Within r²SCAN, CaSc₃AsSe₃ in Pm3̄m is found to have a contrast of the reflectance between polarisations at 555 nm of 0 points.
Within r²SCAN, Ta₃GaSi in Cmmm is found to have a volume of 16.0 Å³/atom.
InIr2O6 in P21/m was studied in Meep, on r2SCAN with the gap of HSE06, where its wire-grid extinction ratio at 365 nm equals 12.2 dB and its wire-grid transmittance at 365 nm equals 68 %.
KLaTa₂O₇(001) in Amm2 was studied in r²SCAN (remark: may be polar), where its surface energy equals 1.12 J/m2.